Simulation summary

DFT (r2SCAN) run on glassy Ga₂O₃, O atom (bonded to 3 Ga; 2.39 Å from the defect) at an O vacancy holding one H (charge +1; as H on metal; the missing O was bonded to 4 Ga; nearest metals Ga at 1.8 Å, Ga at 2.1 Å, Ga at 2.2 Å, Ga at 2.3 Å and Ga at 3.4 Å) (remark: such values missed their lab check; a learned potential made the glass) finished: ¹⁷O C_Q = 5.33 MHz, EFG asymmetry parameter η = 0.68
DFT (r2SCAN) run on amorphous InGaZnO4 of low density (5.24 g/cm³), O atom (bonded to 2 In and 1 Zn; 2.39 Å from the defect) at interstitial H (charge +1; as a hydroxyl; nearest metals Ga at 2.3 Å, Zn at 2.6 Å, In at 2.6 Å, Zn at 3.1 Å and Zn at 3.4 Å) (remark: such values missed their lab check; a learned potential made the glass) finished: ¹⁷O C_Q = 2.26 MHz, EFG asymmetry parameter η = 0.86
r²SCAN+rVV10 run on Pt(MeCp)Me3 adsorbed on bare TiN(111), ending in Ti, coverage 1.08 per nm², reacted: split into PtC7H10 (on Ti) and 2 × CH3 (on Ti), 4 Pt-C bonds opened (remark: this method missed its lab check; the slab's magnetism is unchecked; the slab's magnetism is probably much exaggerated; other products may be lower) finished: reactive adsorption energy relative to the gas-phase molecule (negative = exothermic) = -7.39 eV
r²SCAN+rVV10 run on wurtzite-type Al₀.₆₇Sc₀.₃₃N with boron substituted on 2.08% of the cation sites, zero external stress, random alloy modelled by one Al₃₁Sc₁₆BN₄₈ SQS finished: c-axis longitudinal acoustic velocity with piezoelectric stiffening = 8.87 km/s
ωB97M-V//ωB97X-D3(BJ) run on gas-phase dissociation Sn(nBu)Cl3⁺ → Sn(nBu)Cl2⁺ + Cl (remark: not checked against measurements) finished: dissociation energy at 0 K = 1.32 eV
ωB97X-D3(BJ) run on gaseous CClBr2, name: dibromochloromethyl radical finished: net Hirshfeld charge on the C atom = -0.07 e, net Hirshfeld charge on the Cl atom = 0.01 e, Hirshfeld charge on each Br atom = 0.03 e, Hirshfeld ρs(C) = 0.60, Hirshfeld ρs(Cl) = 0.14, Hirshfeld spin population per Br atom = 0.13
optB86b-vdW run on a stack of α-In2Se3-type Ga2Se3 (fourfold side down), α-In2Se3-type Ga2Se3 (fourfold side up) and α-In2Se3-type Ga2Se3 (fourfold side down) (bottom to top) in AbBcA BaCcB CaAbC stacking, sites lettered from the bottom, anions in capitals (remark: not checked against measurements) finished: E_VBM − E_vac (top side) = -6.103 eV, E_CBM − E_vac (top side) = -5.456 eV
B2GP-PLYP-D3(BJ)//ωB97X-D3(BJ) run on the gas-phase dissociative electron attachment e⁻ + GaF2Br → GaF2 + Br⁻ (remark: not checked against measurements) finished: thermodynamic energy threshold E_thr at 0 K = 0.32 eV
LDA on r²SCAN+rVV10 geometries run on a free-standing (111) film of 3 cation layers cut from monoclinic (P21/c) HfO2, bare (remark: not checked against measurements) finished: E_surf (mean of both faces) = 1.6 J/m², relative energy ΔE referenced to monoclinic P21/c bulk = 822.1 meV per cation, abs(E_vac(top face) − E_vac(bottom face)) = 0.00 eV
RPBE on rescaled rev-vdW-DF2 geometries run on Ni_Ru defect 4.2 Å below the Ru(0001) surface (remark: the same calculation in rev-vdW-DF2 missed its lab check on pure metals) finished: substitution energy relative to bulk Ru and ferromagnetic bulk Ni = 0.29 eV
DFT (r2SCAN) run on HZO (HfZrO₄) (space group No. 7), nitrogen interstitial, polar orthorhombic, layer-by-layer Hf/Zr ordering on (001), defect charge -3, O site (nearest neighbors: 2 Zr at 2.04–2.16 Å, 1 Hf at 2.13 Å) (remark: such values missed their lab check, which had only other elements; metastable, as the same atoms form a lower defect; the frozen core may make Hf's shifts 10 to 20% too large) finished: initial-state ΔBE(Hf 4f) vs. defect-free crystal (single atom at r = 2.4 Å from defect center) = -0.54 eV, initial-state ΔBE(Hf 4f) vs. defect-free crystal (single atom at r = 3.1 Å from defect center) = -0.59 eV, initial-state ΔBE(Hf 4f) vs. defect-free crystal (single atom at r = 3.2 Å from defect center) = -0.63 eV
optB88-vdW//rev-vdW-DF2 run on reaction Ni(tmeda)Cl2* + Al* → Ni(tmeda)Cl* + AlCl* on Al/Ni-terminated NiAl(110), tmeda: tetramethylethylenediamine (remark: the same calculation in rev-vdW-DF2 missed its lab check) finished: Ea relative to separately adsorbed reactants = 0.10 eV